Q: What does LAK on r2SCAN geometries give for an O atom (bonded to 2 In and 2 Zn; 2.70 Å from the defect) at an O vacancy (charge +2; the missing O was bonded to 2 Ga and 3 Zn; nearest metals Zn at 2.1 Å, Ga at 2.2 Å, Zn at 2.4 Å, Zn at 2.4 Å and Ga at 2.8 Å) in amorphous InGaZnO₄ with a low mass density of 5.53 g cm⁻³ (remark: such values missed their lab check; a learned potential made the glass; includes a lasting rearrangement of the glass)?
A: The nuclear quadrupole coupling constant C_Q of ¹⁷O is 4.09 MHz.

Q: What does LDA on r2SCAN+rVV10 geometries give for a free-standing (101) film of 5 cation layers cut from tetragonal (P42/nmc) ZrO2 (indexed on a 3.6 × 3.6 × 5.2 Å cell, at -1.5% biaxial strain, bare) (remark: not checked against measurements)?
A: The surface energy γ (mean of both faces, relative to the equally strained crystal) is 1.3 J/m^2, the energy above the unstrained bulk P21/c phase is 405.9 meV per cation, the energy of the equally strained parent crystal relative to the unstrained bulk monoclinic (P21/c) phase is 52.5 meV per cation and the magnitude of the vacuum-level step across the film is 0.00 eV.

Task: estimate the r2SCAN on r2SCAN+rVV10 geometries result for a C atom (bonded to 3 H and C; one of 2 alike) of intact adsorbed AlMe2(OiPr) on pristine (001) facet of C54-type TiSi₂ (areal coverage of 0.64 per square nanometer) (remark: the thin slab distorts; the surface is metastable, as it has a lower form; a bond of the surface opens).
Answer: ground-state Bader charge of C 0.01 e, final-state Bader charge of C, including the core-hole charge -1.13 e, adsorbate's uptake of Bader electrons in response to core ionisation (overstates the charge transfer) 0.35 and range of initial-state C 1s core-level shifts among like atoms (max − min) 0.16 eV

Task: estimate the a mean-field microkinetic model on rev-vdW-DF2 (worse than guessing on published processes) result for thermal ALD of CoAl on Al/Co-terminated CoAl(110) from Co(iPr-dad)2, then Al(CH3)2Cl, then H2 (doses: 10 Pa for 2 s then 100 Pa for 10 s then 100 Pa for 10 s, with 5 s purges, iPr-dad: 1,4-diisopropyl-1,4-diazabutadiene) (remark: this model missed its lab check; the model has no sink for the precursor's carbon, so any that stays limits growth; self-limited growth).
Answer: net Al GPC at 400 °C 0.93 atoms/nm² and net Co GPC at 400 °C 0.90 atoms/nm²

Task: estimate the HISS result for a rhodium interstitial (Rhᵢ) in α-Al₂O₃ (M_tot = 0 μ_B at q = -1, M_tot = 1 μ_B at q = -2) (remark: the same atoms are lower as another defect; from an extrapolated curve; such values missed their lab check).
Answer: ΔE_rel at q = -2, initial geometry q = -1 1.77 eV and Huang–Rhys factor in charge state -2, starting from the geometry of charge state -1 54

Q: What does transition-state theory on r2SCAN+rVV10 give for the reaction Si-O + H2O → Si-OH + H-O of one molecule with one Si-O bond in borophosphosilicate glass with three B and two P to 14 Si (modelled as Si28B6P4O75) (at one 1.65 Å bond picked for a low product, with the attacked Si bonded to 4 O, and the leaving O to 1 P and 1 Si at an angle of 137° to the bond) (remark: not checked against measurements; the glass is a bond-switching model; may be several orders of magnitude too high; rough, as the saddle's unstable mode wasn't resolved; no tunnelling or back reaction)?
A: The intrinsic rate constant at 25 °C with the molecule in place at the bond (log10 of the value in s⁻¹) is 1.1 and the log10 of the number of reactions per bond per second at 25 °C when equilibrated with the gas at 1 bar is -6.9.

Task: estimate the RPBE//r2SCAN+rVV10 result for the etch step (*O)3Si(OH) + HF(g) + NH3(g) → (*O)2SiF(OH) + *OH + NH3(g) (HF breaking the Si-O back bond, with NH3 as the proton's relay) on amorphous SiO₂ (4.1 OH/nm²) (one Si at the site coordinated before the step to O at 1.60, 1.63, 1.64 and 1.64 Å, 1.45 nm² simulation cell) (remark: r2SCAN+rVV10 missed its lab check on barriers; a higher saddle may lie on the way; one patch of a glass that a learned potential made; one site of one small amorphous model; the saddle covers only a later part of the step; the saddle covers only part of the step; the surface is metastable, as it has a lower form).
Answer: E_TS − E_products(ads) 0.39 eV

Q: What does scalar-relativistic r2SCAN give for a single gas-phase pair of neutral Fe and As atoms (CM-frame energies, classical scattering off the repulsive wall of the lowest electronic state found) (remark: not checked against measurements)?
A: The elastic momentum-transfer cross section Q_m at 100 eV is 3.64 Å², the elastic momentum-transfer cross section Q_m at 300 eV is 2.29 Å², the elastic momentum-transfer cross section Q_m at 1000 eV is 1.21 Å² and the elastic momentum-transfer cross section Q_m at 3000 eV is 0.607 Å².

Q: What does B2GP-PLYP-D3(BJ)//ωB97X-D3(BJ) give for the gas-phase dissociative ionization e⁻ + GeH2(SMe2) → GeH(SMe2) + H⁺ + 2 e⁻ (remark: not checked against measurements)?
A: The thermochemical threshold E_th(0 K) is 16.46 eV.

Task: estimate the ωB97M-V/C-PCM//B3LYP-D4 result for the SiF₃(OS(O)₂(OH)) → SiF₃(OP(O)(OH)₂) step in water (H₃PO₄ consumed, H₂SO₄ produced) (un-ionized molecules at 1 M in pure water, without explicit solvation) (remark: checked against only a few measurements).
Answer: reaction free energy at 25 °C -22.9 kJ mol⁻¹

Task: estimate the HSE06 hybrid DFT result for interstitial Mg in zinc-blende AlAs [F-43m] (remark: the guest may have taken a host atom's site).
Answer: nearest-neighbour distance d_NN of Mg (neighbour: As), charge 0 2.41 Å

Task: estimate the r2SCAN+rVV10 result for ZB GaN containing 4.17% lanthanum (cation basis) (fully relaxed Ga₄₆La₂N₄₈ supercell, one special quasi-random structure) (remark: not checked against measurements).
Answer: unit-cell parameter a 4.533 Å

Task: estimate the r2SCAN+rVV10//rev-vdW-DF2 result for CH₃NH₂(a) → CH₃NH(a) + H(a) on the Si-terminated (111) face of NiSi₂ (remark: the same calculation in rev-vdW-DF2 missed its lab check).
Answer: reaction barrier measured from the adsorbed reactant 1.05 eV and transition-state energy referenced to the vapour-phase reactant -0.21 eV

Q: What does r2SCAN meta-GGA give for a platinum-on-aluminum substitution (Pt_Al) in tetragonal TiAl₃ [I4/mmm] (lowest-energy inequivalent site)?
A: The net Bader charge of platinum is -3.27 e, the local magnetic moment on Pt is 0.0 μ_B, the relaxation volume is -0.9 Å^3, the minimum Pt-Al distance is 2.66 Å and the minimum Pt-Ti distance is 2.89 Å.

Q: What does RPBE//rev-vdW-DF2 give for the reaction Mo(N(CH3)2)(NH)* → Mo(N(CH3)2)* + NH* on Mo/N-terminated β-Mo2N(001)?
A: The reaction barrier measured from the adsorbed reactant is 1.62 eV.

Task: estimate the detailed balance with unit sticking on rev-vdW-DF2 result for SiO* on Mo(111) (remark: this method missed its lab check on binding energies).
Answer: log10 k_des (s⁻¹) at 200 °C -26.8, log10 k_des (s⁻¹) at 300 °C -19.3 and log10 k_des (s⁻¹) at 400 °C -14.1

Q: What does GGA-PBEsol give for the 1/2⟨110⟩ pure edge dislocation in cubic Pd [Fm-3m] (b ∥ ⟨110⟩ with b = 1/2⟨110⟩, ξ ∥ ⟨112⟩, (111) glide plane, periodic array of dipoles with cores spaced 24 Å) (remark: not checked against measurements)?
A: The dislocation line energy (core + elastic) is 0.735 eV/Å, the prelogarithmic energy factor is 0.354 eV/Å and the dislocation excess volume per unit length is 3.2 Å³/Å.

Task: estimate the ωB97M-V/SMD//B3LYP-D4 with no outer waters result for [SnCl₂(OH)₄]²⁻(aq) (oct., spin mult. 1).
Answer: IAO-derived charge on the tin atom 1.72 e, average intrinsic atomic orbital (IAO) charge per Cl ligand -0.62 e, ⟨q_IAO⟩ of the OH ligands -0.62 e and q_IAO(most positive H) 0.377 e

Task: estimate the r2SCAN + Boltzmann transport with a constant mean free path result for Y2Ni2Ga [Immm] (r2SCAN structure, axes a < b < c) (remark: this method missed its lab check; a component's sign depends on the scattering that is assumed; so anisotropic that a polycrystal's value can lie far from the mean).
Answer: low-field Hall coefficient R_0 for H ∥ a at T = 295 K 0.188 ×10⁻¹⁰ m³/C, 295 K ordinary Hall coeff. (low field, B along b, − for electrons, + for holes) 3.47 ×10⁻¹⁰ m³/C, 295 K low-field ordinary Hall coefficient (B along c, electrons negative, holes positive) 4.66 ×10⁻¹⁰ m³/C and low-field ordinary Hall constant at 295 K, averaged over field directions (positive if hole-like) 2.77 ×10⁻¹⁰ m³/C

Task: estimate the rev-vdW-DF2 result for *CH₂NH → *CH₂N + *H over Rh(111) (remark: not checked against measurements).
Answer: reaction energy relative to isolated adsorbed species, without coadsorbate interactions -0.19 eV

Q: What does harmonic transition-state theory on rev-vdW-DF2 give for the dissociation of adsorbed Ta(HI)(NH)I₄ to adsorbed Ta(NH)I₄ and HI on N-terminated ε-TaN(10-11) (remark: this method missed its lab check on barriers; a reactant or product has no intact minimum; further bonds break past the saddle)?
A: The log10 k_b (s⁻¹ per site, unit coverages) at 300 °C is -14.7.

Task: estimate the DD-RSH-CAM result for a chlorine-on-nitrogen substitution (Cl_N) in sinoite (Si₂ON₂).
Answer: nearest-neighbour distance d_NN of Cl (neighbour: Si), charge +2 2.10 Å, Cl displacement from the ideal lattice site, charge state +2 0.51 Å, nearest-neighbour distance d_NN of Cl (neighbour: Si), charge 0 2.10 Å, Cl displacement from the ideal lattice site, charge state 0 2.01 Å, nearest-neighbour distance d_NN of Cl (neighbour: Si), charge -1 2.48 Å and Cl displacement from the ideal lattice site, charge state -1 2.10 Å

Task: estimate the GGA-PBEsol result for H interstitial at a prismatic ⟨a⟩ edge dislocation in hexagonal Ru [P6₃/mmc] (1/3⟨11-20⟩(1-100) slip system, line direction ξ = [0001], 1 defect per 8.5 Å of line length) (remark: the same calculation in r2SCAN missed its lab check in other metals).
Answer: binding energy to the dislocation (positive = attractive) 0.39 eV

Task: estimate the PBEsol ΔSCF on r2SCAN+rVV10 geometries result for a C atom (bonded to 3 H and Al; one of 2 alike) of intact adsorbed AlMe2(OiPr) on a-Si₃N₄ with 4.3 NH₂ sites and 4.3 NH sites per nm² of surface (areal coverage of 0.86 per square nanometer) (remark: not checked against measurements; one small patch, and a learned potential made the glass; the surface is metastable, as it has a lower form).
Answer: C 1s binding energy shift relative to C bonded to 3 H and Al in gas-phase AlMe2(OiPr) -2.21 eV

Q: What does B2GP-PLYP-D3(BJ)//ωB97X-D3(BJ) give for gaseous Al(SH) (name: (sulfanyl)aluminium) (remark: not checked against measurements)?
A: The vertical ionization energy is 8.49 eV, the adiabatic ionisation potential (AIP) is 8.46 eV and the EA_v is 0.16 eV.

Task: estimate the optB88-vdW//rev-vdW-DF2 result for the reaction Mo(cyclo[CCHCHCHCHCH])(C6H6)* → Mo(C6H6)* + cyclo[CCHCHCHCHCH]* on Si-terminated tetragonal MoSi2(112) (remark: the same calculation in rev-vdW-DF2 missed its lab check; the path may rise further; only an estimate, as no saddle converged).
Answer: reaction barrier measured from the adsorbed reactant 0.67 eV

Q: What does r2SCAN+rVV10 give for the reaction Al(acac)2* + F* + Hacac(g) → Al(acac)3* + HF(g) at a top Al atom (originally bonded to 4 F and 2 O) on amorphous AlOF (in a rebuilt form of the surface, 1.39 nm² cell) (remark: not checked against measurements; a state may be metastable; crowded by its periodic images; one site of one small amorphous model)?
A: The ligand uptake energy (negative = exothermic) is 1.64 eV.

Q: What does r2SCAN+rVV10 give for the band of the scissor of NH2 bonded to Al (3 modes per cell) at the reacting site before the step N-H* + Hf(NEtMe)4 → N-Hf(NEtMe)3* + HNEtMe on AlN(10-10), with one NH2 on each top Al and one H on each top N (0.9 nm² cell)?
A: The min. harmonic freq. in the band is 1559 cm^-1 and the harmonic wavenumber of the highest mode in the band is 1584 cm^-1.

Q: What does HSE06 on r2SCAN+rVV10 geometries give for zincblende Al₀.₇₅Sc₀.₂₅N with 18.8% Hf and 6.25% charge-compensating vacancies on the cation sublattice (fully relaxed Al₂₄Sc₁₂Hf₉N₄₈ supercell, one special quasi-random structure) (remark: not checked against measurements)?
A: The relative energy with respect to the wurtzite phase is 158.4 meV per formula unit.

Task: estimate the r2SCAN meta-GGA result for an H atom (neighbours Ga at 1.66 Å (which has 4 O), In at 1.96 Å (5 O); nearest O at 2.58 and 2.58 Å) at an O vacancy holding one H (charge +1; as H on metal; the missing O was bonded to 3 In and 1 Ga; nearest metals Ga at 1.9 Å, In at 2.2 Å, In at 2.5 Å, In at 2.8 Å and In at 3.2 Å) in amorphous In-Ga mixed oxide with a molar In-to-Ga ratio of 1:1 (remark: such values missed their lab check, which had only other elements; a learned potential made the glass).
Answer: NQCC C_Q for ²H 0.061 MHz and electric field gradient asymmetry parameter 0.45

Task: estimate the ωB97M-V/SMD//B3LYP-D4 with no outer waters result for the reaction of [Hf(OH)₄(H₂O)₂] with CH₄N₂O in water to give [Hf(CH₄N₂O)(OH)₄(H₂O)] and H₂O (ligand, in any protonation state: urea) (remark: not checked against measurements, and ωB97M-V/SMD's mean absolute error on binding constants is 8.1 log units).
Answer: log_10 K (25 °C) 1.9 and standard Gibbs energy of reaction (Δ_rG°) at 25 °C -11.0 kJ mol⁻¹

Task: estimate the GGA-PBEsol result for the Σ15 (5-12)[11-2] symmetric tilt grain boundary in fcc Au (remark: the same calculation in r2SCAN missed its lab check).
Answer: GB energy 0.558 J/m^2